| Crystal | Symmetry | System | Method | Remark | Principal ²⁹Si hyperfine value (smallest in size) [MHz] | Principal ²⁹Si hyperfine value (middle in size) [MHz] | Principal ²⁹Si hyperfine value (largest in size) [MHz] |
|---|---|---|---|---|---|---|---|
| 4H-SiC | P63mc | Ga on Si's site next to vanadium (V, which isn't a vacancy) on Si's site, 4H polytype, charge -1, spin 1/2, on the hexagonal site of Si and the quasi-cubic site of Si, about Cs symmetry, nucleus: Si with 4 C at 1.85 to 1.90 Å, 3.11 Å from the atom with the most spin, mean of 2 alike | HSE06 | the isotropic part lacks core polarization | -20.6 | -21.0 | -25.8 |